formula, symmetry, case, method, remark, result
monoclinic HfO2, "P2_1/c, No. 14", "substitutional selenium on the oxygen site, on O bonded to 3 Hf at 2.08 Å on average, magnetization 0 μB per cell at charge +6 and 1 μB per cell at charge +5, not the lowest-energy form at charge +5", HSE, "it has rearranged away from the named sites; one charge is never the lowest (negative U); an unsure charge correction; such barriers missed their lab check, and real ones can be far lower", "nonradiative electron capture barrier in the Marcus approximation, charge state +6 before capture 0.60 eV"
diamond cubic Si, Fd-3m, "interstitial Zr, net spin 2 μB at charge +2 and 3 μB at charge +1", HISS, "the spin is unsure; such barriers missed their lab check, and real ones can be far lower", "nonradiative electron capture barrier in the Marcus approximation, charge state +2 before capture 2.39 eV; Marcus hole-capture barrier, q = +1 0.43 eV"
beta-Si3N4, -, "missing nitrogen atom, N site with Si coordination number 3 and average bond distance 1.73 Å, supercell moment 0 μB for charge +1, 1 μB for charge 0", HISS, "such barriers missed their lab check, and real ones can be far lower", "nonradiative electron capture barrier in the Marcus approximation, charge state +1 before capture 0.93 eV; ΔE_b for hole capture, q = 0 (classical, from potential energy curves along the configuration coordinate) 2.16 eV; Marcus hole-capture barrier, q = 0 1.04 eV"
wurtzite GaN, "P6_3mc, No. 186", "substitutional rhodium on the gallium site, total magnetic moment 1 μB for q = +1 and 2 μB for q = 0", r²SCAN, "such barriers missed their lab check, and real ones can be far lower", "nonradiative electron capture barrier in the Marcus approximation, charge state +1 before capture 0.28 eV; Marcus hole-capture barrier, q = 0 0.15 eV"
4H-SiC, -, "substitutional beryllium on the carbon site, k configuration on the C sublattice, M(q = 0) = 2 μ_B, M(q = -1) = 1 μ_B", DD-r2SCAN, "the same atoms are lower as another defect; the spin is unsure; such barriers missed their lab check, and real ones can be far lower", "nonradiative electron capture barrier in the Marcus approximation, charge state 0 before capture 0.85 eV; Marcus hole-capture barrier, q = -1 1.05 eV"
α-quartz SiO2, -, "iron interstitial, total magnetic moment 4 μB for q = +2 and 3 μB for q = +1", HISS, "a real capture probably passes through an excited state; one vibration describes it poorly; such barriers missed their lab check, and real ones can be far lower", "nonradiative electron capture barrier in the Marcus approximation, charge state +2 before capture 2.50 eV; Marcus hole-capture barrier, q = +1 2.21 eV"